We ran MACE-MPA-0+D3(BJ) (machine-learned potential) on Y5Sc3In4N12 (I-4m2) and found that its shear sound speed (polycrystalline) is 4.316 km s⁻¹ and its elastic Debye temperature θ<sub>D</sub> is 602.9 K.

We ran PET-MAD-S 1.6 (machine-learned potential) on Sr3CaHg2Sn2 (P-4m2) and found that its shear sound speed (polycrystalline) is 2.215 km s⁻¹ and its elastic Debye temperature θ<sub>D</sub> is 231.5 K.

When In<sub>2</sub>AlGaO<sub>6</sub> (R3, no. 146) is calculated with MACE-MPA-0+D3(BJ) (machine-learned potential), the shear sound speed (polycrystalline) is 3.586 km s⁻¹ and the elastic Debye temperature θ<sub>D</sub> is 537.0 K.

We ran PBEsol on ZrSnGeSiO<sub>8</sub> (Pm, no. 6) and found that its shear sound speed (polycrystalline) is 4.404 km s⁻¹ and its elastic Debye temperature θ<sub>D</sub> is 666.9 K.

When Cd<sub>2</sub>Zn<sub>2</sub>Se<sub>3</sub>S (Fmm2, no. 42) is calculated with PET-OMat-S (machine-learned potential), the shear sound speed (polycrystalline) is 2.057 km s⁻¹ and the elastic Debye temperature θ<sub>D</sub> is 232.4 K.

We ran r²SCAN on YLuB<sub>4</sub>C<sub>4</sub> (P4/m, no. 83) and found that its shear sound speed (polycrystalline) is 4.686 km s⁻¹ and its elastic Debye temperature θ<sub>D</sub> is 717.5 K.

When Rb<sub>2</sub>Cd<sub>8</sub>As<sub>3</sub>P<sub>3</sub> (P2/m, no. 10) is calculated with SevenNet-l3i5 (machine-learned potential), the shear sound speed (polycrystalline) is 1.636 km s⁻¹ and the elastic Debye temperature θ<sub>D</sub> is 180.2 K.

We ran PBEsol on HfGeO4 (P21/c) and found that its shear sound speed (polycrystalline) is 3.738 km s⁻¹ and its elastic Debye temperature θ<sub>D</sub> is 560.7 K.

We ran SevenNet-0+D3(BJ) (machine-learned potential) on Li<sub>3</sub>PSeS<sub>3</sub> (Cm, no. 8) and found that its shear sound speed (polycrystalline) is 1.560 km s⁻¹ and its elastic Debye temperature θ<sub>D</sub> is 196.3 K.

We ran PBEsol on ScInAlGaO<sub>6</sub> (R3, no. 146) and found that its shear sound speed (polycrystalline) is 3.903 km s⁻¹ and its elastic Debye temperature θ<sub>D</sub> is 593.8 K.

When CaMg<sub>3</sub>Se<sub>4</sub> (Pm-3m, no. 221) is calculated with SevenNet-0 (machine-learned potential), the shear sound speed (polycrystalline) is 2.752 km s⁻¹ and the elastic Debye temperature θ<sub>D</sub> is 324.3 K.

When Ba4S3O (Pm-3m) is calculated with PBEsol, the shear sound speed (polycrystalline) is 2.450 km s⁻¹ and the elastic Debye temperature θ<sub>D</sub> is 262.5 K.

When HfZrV<sub>2</sub>S<sub>8</sub> (P1, no. 1) is calculated with MACE-MPA-0 (machine-learned potential), the shear sound speed (polycrystalline) is 2.539 km s⁻¹ and the elastic Debye temperature θ<sub>D</sub> is 323.4 K.

We ran PET-OMat-S (machine-learned potential) on V12FeCoNi2 (Fm-3) and found that its shear sound speed (polycrystalline) is 3.608 km s⁻¹ and its elastic Debye temperature θ<sub>D</sub> is 515.0 K.

We ran MACE-MPA-0 (machine-learned potential) on Al<sub>2</sub>Ga<sub>2</sub>CO<sub>4</sub> (Cc, no. 9) and found that its shear sound speed (polycrystalline) is 3.609 km s⁻¹ and its elastic Debye temperature θ<sub>D</sub> is 506.3 K.

We ran PBEsol on Ga<sub>2</sub>Al<sub>2</sub>GeO<sub>8</sub> (C2/m, no. 12) and found that its shear sound speed (polycrystalline) is 4.298 km s⁻¹ and its elastic Debye temperature θ<sub>D</sub> is 654.2 K.

When YGaAl2O6 (R3) is calculated with MACE-MPA-0 (machine-learned potential), the shear sound speed (polycrystalline) is 4.031 km s⁻¹ and the elastic Debye temperature θ<sub>D</sub> is 615.5 K.

We ran PBEsol on NaLiN<sub>2</sub>O<sub>6</sub> (R-3, no. 148) and found that its shear sound speed (polycrystalline) is 2.894 km s⁻¹ and its elastic Debye temperature θ<sub>D</sub> is 433.6 K.

When GdErV<sub>2</sub>O<sub>8</sub> (I-4m2, no. 119) is calculated with PET-OMat-S (machine-learned potential), the shear sound speed (polycrystalline) is 2.927 km s⁻¹ and the elastic Debye temperature θ<sub>D</sub> is 407.1 K.

When MgGeO3 (C2/m) is calculated with PBEsol, the shear sound speed (polycrystalline) is 4.008 km s⁻¹ and the elastic Debye temperature θ<sub>D</sub> is 598.9 K. In experiments on MgGeO3 (ilmenite structure, R-3), the transverse speed of sound is 4.21 km/s (polycrystal).

We ran GFN1-xTB (tight binding) on Ga<sub>2</sub>Al<sub>2</sub>As<sub>3</sub>P (Fmm2, no. 42) and found that its shear sound speed (polycrystalline) is 2.755 km s⁻¹ and its elastic Debye temperature θ<sub>D</sub> is 324.1 K.

We ran r²SCAN on TaNbW<sub>2</sub>Si<sub>8</sub> (P-1, no. 2) and found that its shear sound speed (polycrystalline) is 4.530 km s⁻¹ and its elastic Debye temperature θ<sub>D</sub> is 616.3 K.

When HfSnSi<sub>2</sub>O<sub>8</sub> (P1, no. 1) is calculated with MACE-MPA-0 (machine-learned potential), the shear sound speed (polycrystalline) is 2.464 km s⁻¹ and the elastic Debye temperature θ<sub>D</sub> is 303.1 K.

When Bi<sub>4</sub>SeS<sub>5</sub> (P2<sub>1</sub>/m, no. 11) is calculated with PBEsol, the shear sound speed (polycrystalline) is 1.590 km s⁻¹ and the elastic Debye temperature θ<sub>D</sub> is 181.2 K.

When Y<sub>4</sub>MgZnS<sub>8</sub> (F-43m, no. 216) is calculated with PET-OMat-S+D3(BJ) (machine-learned potential), the shear sound speed (polycrystalline) is 2.663 km s⁻¹ and the elastic Debye temperature θ<sub>D</sub> is 310.3 K.

When Si4SnGe3 (P-43m) is calculated with PBEsol, the shear sound speed (polycrystalline) is 3.496 km s⁻¹ and the elastic Debye temperature θ<sub>D</sub> is 407.5 K.

We ran MACE-MPA-0 (machine-learned potential) on ZrHfTi<sub>2</sub>N<sub>4</sub> (C2/m, no. 12) and found that its shear sound speed (polycrystalline) is 4.048 km s⁻¹ and its elastic Debye temperature θ<sub>D</sub> is 607.2 K.

We ran PET-OMat-S+D3(BJ) (machine-learned potential) on InSc<sub>2</sub>GaAl<sub>2</sub>N<sub>6</sub> (Cm, no. 8) and found that its shear sound speed (polycrystalline) is 3.670 km s⁻¹ and its elastic Debye temperature θ<sub>D</sub> is 525.9 K.

We ran MACE-MPA-0 (machine-learned potential) on Sc<sub>3</sub>In<sub>2</sub>GaN<sub>6</sub> (R3, no. 146) and found that its shear sound speed (polycrystalline) is 3.071 km s⁻¹ and its elastic Debye temperature θ<sub>D</sub> is 420.7 K.

When Y<sub>4</sub>TaSbNb<sub>2</sub>O<sub>16</sub> (C2, no. 5) is calculated with SevenNet-0 (machine-learned potential), the shear sound speed (polycrystalline) is 3.104 km s⁻¹ and the elastic Debye temperature θ<sub>D</sub> is 443.1 K.

We ran MACE-MPA-0 (machine-learned potential) on TiCr<sub>2</sub>Mo<sub>3</sub>N<sub>6</sub> (P-31m, no. 162) and found that its shear sound speed (polycrystalline) is 5.034 km s⁻¹ and its elastic Debye temperature θ<sub>D</sub> is 791.5 K.

When ZrSn3Si4S2O14 (Pm) is calculated with MACE-MPA-0 (machine-learned potential), the shear sound speed (polycrystalline) is 2.892 km s⁻¹ and the elastic Debye temperature θ<sub>D</sub> is 406.4 K.